DFT results

- MnFeZn4 in P4/mmm, -0.8% uniaxial strain along [100]: HISS electronic DOS in a window of about ±0.2 eV centered on the Fermi energy 0.212 states/eV per atom, spin polarization around the Fermi energy -11.07 %, largest local spin magnetic moment μ_spin 4.326 μ_B, energy difference ΔE with respect to the unstrained lattice 0.520 meV atom⁻¹, uniaxial stress (tension positive) -1.505 GPa
- SrNi2Si2 in I4/mmm: PBEsol volume 16.2 Å3/atom